First-principles data

* reaction Pt(cyclo[CCHCHCHCH])(CH3)3* → Pt(CH3)3* + cyclo[CCHCHCHCH]* on Si-terminated PtSi(011) (axes b < a < c): rev-vdW-DF2 d(Pt–C) at the transition state for the bond being cleaved 2.59 angstrom, transition-state imaginary-mode wavenumber with immobile slab atoms, sign dropped 158 1/cm, q_ads(TS), net Bader charge -1.36 e, ZPE difference between transition state and initial state -0.02 eV
* amorphous ternary oxide containing gallium and zinc in a mole ratio of 1 to 1, O atom (bonded to 1 Ga and 2 Zn; 2.81 Å from the defect) at an O vacancy holding one H (charge +1; as H on metal; the missing O was bonded to 3 Ga; nearest metals Ga at 1.7 Å, Ga at 2.0 Å, Ga at 2.7 Å, Zn at 3.2 Å and Zn at 3.2 Å): r2SCAN (remark: such values missed their lab check; a learned potential made the glass; the sign means little, as η is near 1) ¹⁷O NMR quadrupolar coupling parameter C_Q 4.68 MHz, quadrupolar asymmetry 0.97
* slab of hexagonal wurtzite Al0.67Sc0.33N(0001) in contact on both sides with the (0001) surface of short-circuited titanium electrodes, thickness: 8 cation planes, alloy ordering: zigzag chains of the minority cation, electrodes: hcp Ti strained to the film, domain state: single: spin-polarized r²SCAN+rVV10 on geometries relaxed without spin (remark: the same calculation in r2SCAN+rVV10 missed its lab check; an electrode reconstructed; an interface reacted; includes any change in the interface's bonding) electron barrier with polarization pointing away from the electrode minus that with it pointing toward the electrode -0.27 eV
* InGaZnO4 (amorphous, low density, 4.75 g/cm³), Ga atom (bonded to 4 O; 3.26 Å from the defect) at an O vacancy holding one H (charge +1; as H on metal; the missing O was bonded to 2 In and 1 Ga; nearest metals Ga at 1.9 Å, In at 2.4 Å, In at 2.9 Å, Zn at 3.3 Å and Zn at 4.0 Å): HSE06 on r²SCAN geometries (remark: such values missed their lab check; a learned potential made the glass) ⁷¹Ga quadrupole coupling C_Q (eQV_zz/h) -20.5 MHz
* gas-phase dissociative ionization e⁻ + InCl2(SMe) → InCl2⁺ + SMe + 2 e⁻: PBE0-D3(BJ)//ωB97X-D3(BJ) (remark: not checked against measurements) 0 K thermochemical threshold energy 10.85 eV
* single Ir adatom on suspended graphene with one C vacancy, biaxially stretched by 2%: r²SCAN+rVV10 (remark: this method missed its lab check) E_bind at the most favourable binding site, free-atom reference, positive when bound 9.84 eV, energy at the most stable site relative to bulk Ir -2.26 eV, ΔE at the most stable site, relative to an adatom on the defect-free sheet -8.48 eV
* wz-Ga0.75Sc0.25N with a cation-site B concentration of 8.33%, σ = 0, single SQS configuration, Ga32Sc12B4N48: r2SCAN (remark: the same calculation in r2SCAN+rVV10 missed its lab check) ion-clamped dielectric constant perpendicular to c 5.66, ε∞ (E ∥ c) 5.83
* the gas-phase dissociative electron attachment e⁻ + Rh(CO)(NH3) → Rh(NH3)⁻ + CO: B2GP-PLYP-D3(BJ)//ωB97X-D3(BJ) (remark: not checked against measurements; spin-contaminated) 0 K thermochemical threshold energy 2.85 eV
* the fourth transition state in the aqueous oxidation of the Ge-Si bond of Ge(OH)2F-SiH3 (a cluster model of SiGe) by HO2⁻, 3 further explicit waters, etchant at 1 mol/L, multistep oxidation; at this point: Si-O forms and 2 H transfers: B3LYP-D4/C-PCM d(Ge–Si) for the bond to the leaving group 4.123 angstrom, imaginary frequency (absolute value) 772 1/cm
* Si(001)(2×1)-H, loss peak (mostly the Si-H stretch of SiH2 bonded to two Si) in the infrared difference spectrum (after less before, reacting groups only, field normal to the surface, 20 cm-1 line width) of the step H* + H* → H2(g) (with one atom from each of two neighbouring top atoms that aren't dimerised (SiH-H and GeH-H); each site atom also has an outer H), cell area 2.4 nm²: r²SCAN+rVV10 (remark: the product may have lower forms) harmonic frequency 2199 1/cm
* Pt(111) (clean surface), reaction MoCl5 → MoCl4* + Cl* at a full inhibitor layer of (dimethylamino)trimethylsilane (bound by SiMe3(NMe2) → SiC5H14N* + ½ H2; 1.8 per nm²), less one molecule per cell,, 1.67 nm² surface unit cell, gas-phase pressure of 10 Pa: transition-state theory on rev-vdW-DF2//r²SCAN+rVV10 (remark: not checked against measurements; an unconfirmed saddle; its electronic state is in doubt; with estimated vibrations) activation energy of the reaction from the adsorbed state, from the local Arrhenius slope at 400 °C 0.25 eV, log10 k_fwd (k_fwd in s⁻¹, adsorbed reactant) at 400 °C 11.3, log10(forward TOF / s⁻¹) at 400 °C, without the back reaction 4.1
* the reaction Rh(acac)(CO)2* → Rh(acac)(CO)* + CO* on Al/Rh-terminated RhAl(110), acac: acetylacetonate: rev-vdW-DF2 d(Rh–C) at the transition state for the bond being cleaved 3.13 angstrom, transition-state imaginary-mode wavenumber with immobile slab atoms, sign dropped 42 1/cm, q_ads(TS), net Bader charge -0.99 e, ZPE difference between transition state and initial state -0.01 eV
* SiH2Cl2* → SiH2Cl* + Cl* on C49 TiSi2(021) (Si-terminated, a < c < b setting): harmonic transition-state theory on optB88-vdW//rev-vdW-DF2 (remark: the same calculation in rev-vdW-DF2 missed its lab check on barriers; DFT didn't follow the whole path) log10 of the forward rate coefficient in s⁻¹ at 200 °C 7.0, log10 of the forward rate coefficient in s⁻¹ at 300 °C 7.7, log10 of the forward rate coefficient in s⁻¹ at 400 °C 8.3, log10 of the site-normalized backward rate constant in s⁻¹ at unit coverages, 300 °C -1.5, log10 of the reactive sticking probability at 300 °C -4.6
* freestanding anatase (I41/amd) TiO2 (100) slab with 8 cation layers, +2% in-plane biaxial strain, unpassivated: one-shot HSE06 on r²SCAN+rVV10 orbitals and geometries (remark: this method missed its lab check; the k-mesh can miss a band edge) ionization energy from the bulk VBM averaged over both surfaces 8.15 eV
* Cl-for-O substitution in amorphous In-Zn oxide with 1 In to every 2 Zn, averaged over sites, Fermi level at E_C, chemical potentials from ½Cl2 and ½O2: HSE06 (relaxed in HSE06) (remark: a learned potential made the glass; not checked against measurements) energy required to form the defect in charge state +1 1.24 eV
* alpha-AlF3 (R-3c), Cr on Al's site: r²SCAN with HSE06 band edges (remark: such peaks were too low in GaN; this method missed its lab check on levels) vertical emission energy for radiative electron capture by the +1 state 6.43 eV
* restructured a-HfO2 with F after adsorption of 3.3 HF molecules per nm², 1.20 nm² surface cell: r²SCAN+rVV10 (remark: a rebuilt layer, which a real surface needn't reach; one patch of a glass that a learned potential made) mean Bader charge before modification of surface O bonded to 1 H of the added atoms -1.36 e, average Bader charge on surface O atoms with 1 added H, after surface modification -1.33 e, average backbond length to Hf before the modification for surface O bound to 1 of the added H (intact backbonds only) 2.184 angstrom, post-modification average O–Hf back-bond distance (unbroken bonds) at surface O sites with 1 added H 2.195 angstrom
* amorphous phase of In-Ga-Zn-O with 2:2:1 cation stoichiometry, Ga atom (bonded to 4 O at 1.81 to 1.89 Å), melt-quench model no. 4, without defects: r2SCAN (remark: such values missed their lab check; a learned potential made the glass) ⁷¹Ga quadrupole coupling C_Q (eQV_zz/h) 18.7 MHz, quadrupolar asymmetry 0.83
* H atom loss from gaseous TaO2H to form TaO2: B2GP-PLYP-D3(BJ)//ωB97X-D3(BJ) (remark: not checked against measurements) BDE at 0 K 2.93 eV
* amorphous phase of In-Ga-Zn-O with 1:4:1 cation stoichiometry, O atom (bonded to 1 In and 2 Ga; 2.84 Å from the defect) at an O vacancy (charge 0; the missing O was bonded to 1 In and 2 Ga; nearest metals Ga at 1.6 Å, Ga at 1.7 Å, In at 2.0 Å, Ga at 3.0 Å and Ga at 3.3 Å): LAK on r²SCAN geometries (remark: such values missed their lab check; a learned potential made the glass) ¹⁷O NMR quadrupolar coupling parameter C_Q 5.21 MHz
* gas-phase ligand exchange InCp + Al(CH3)3 → In(CH3) + Al(CH3)2Cp: ωB97X-D3(BJ) activation entropy at 298 K and 1 bar relative to the separated reactants on the singlet surface -159.7 J/(mol K), zero-point vibrational energy contribution to the enthalpy of activation from separated reactants along the singlet path 3.8 kJ/mol
* W(110) (clean surface), tetrakis(ethylmethylamido)hafnium adsorbed on a full inhibitor layer of butylphosphonic acid (bound by BuPO3H2 → PC4H10O3* + ½ H2; 5.4 per nm²), less one molecule per cell,, 1.48 nm² supercell: r²SCAN+rVV10 (remark: the reference layer relaxed to a lower form) minimum N(molecule)–H(inhibitor) distance 2.45 angstrom, precursor Hf height relative to the top of the undisturbed layer (highest heavy atom) 3.3 angstrom, net Bader charge on the adsorbed molecule 0.02 e
* gaseous As(OEt)3, name: triethoxyarsine: r²SCAN-D4//ωB97X-D3(BJ) (remark: not checked against measurements; the ion is at best metastable) adiabatic electron affinity (EA_a) -0.08 eV, vertical detachment energy (VDE) of the anion 1.76 eV
* vacuum-separated ZrO2 (210) slab containing 3 cation planes and constructed from the antipolar orthorhombic structure (space group Pbca), Miller indices referred to a 10.1 × 5.3 × 5.1 Å cell, clean surface: HSE06 on r²SCAN+rVV10 geometries (remark: not checked against measurements; it may have no barrier to the lower form; only metastable) surface energy per unit area (mean of both faces) 1.7 J/m², relative energy ΔE referenced to monoclinic P21/c bulk 1354.1 meV per cation, magnitude of the vacuum-level step across the film 0.27 eV